AlIn₃NSb₃ [R3m, #160], (0001) biaxial strain, ε_∥ = +2.4%, ε_⊥ = 0; PET-MAD-S 1.6 (machine-learned potential); energy relative to the unstrained structure: 12.88 meV atom⁻¹; mean in-plane normal stress in the tension-positive convention: 2.946 GPa
YScAlN₃ [Imm2, #44]; DFT-PBE; calculated E_g: 0.57 eV
Sr₃ZrRuO₇ [I4mm, #107]; SevenNet-0 (machine-learned potential); average volume per atom: 14.6 Å³ per atom
4H-zinc sulphide [P6₃mc, #186]; LAK (remark: doubtful: it includes the strain energy of another functional's geometry); ΔH_f: -1.10 eV per atom; vs expt.: ZnS (zinc blende, F-43m): formation enthalpy -203 kJ/mol (298 K)
titanium monosilicide [Cmmm, #65]; DFT-PBEsol; a-axis lattice constant: 3.631 Å; cell parameter along the b axis: 4.106 Å; c-axis lattice parameter: 3.786 Å; calculated density: 4.470 g/cm3; nearest-neighbor distance averaged over all atoms: 2.623 Å; shortest center-to-vertex distance in the Si coordination polyhedron: 2.623 Å; vs expt.: TiSi (orthorhombic, Pnma): density 4.24 g/cm³
LaFeSi [P4/nmm, #129], uniaxially strained by +1% along [110], zero transverse strain; DFT-r2SCAN; N(E) within ~0.2 eV of E_F: 0.913 states/eV per atom; energy relative to the unstrained structure: 1.332 meV atom⁻¹; σ (uniaxial, tension positive): 2.055 GPa
CoNiSi [F4̄3m, #216]; DFT-r2SCAN (remark: doubtful); average volume per atom: 12.7 Å³ per atom
smithsonite (ZnCO3) [R-3c], at 20 GPa; DFT-PBEsol; lowest optical phonon frequency at Γ (imaginary shown as negative): 136.9 cm⁻¹; mean high-frequency relative permittivity: 3.592; directionally averaged long-wavelength refractive index: 1.895; optical anisotropy Δn (n_e − n_o): -0.265; vs expt.: ZnCO3 (R-3c) at ambient pressure: refractive index 1.7; ZnCO3 (smithsonite, R-3c) at ambient pressure: size of the birefringence 0.23 (at 589 nm)
PtNi₃AuZn₃ [P4̄m2, #115]; DFT (LDA) (remark: doubtful: it includes the strain energy of another functional's geometry); ΔH_f: -0.19 eV per atom
CaMgZn₄As₄ [P2/m, #10], (001) biaxial strain, ε_∥ = -3.6%, ε_⊥ = 0; PET-OMAD-S (machine-learned potential); lowest optical phonon frequency at Γ (imaginary shown as negative): 67.31 cm⁻¹
CdSnO₂ [P4mm, #99]; rev-vdW-DF2; electron effective mass: 0.38 m0
trigonal LN, uniaxially strained by +1.6% along [0001]; HSE06@PBE; calculated E_g: 5.43 eV; vs expt.: unstrained LiNbO3 (R3c): optical gap 3.8 eV (single crystal, onset of fundamental absorption, approximate)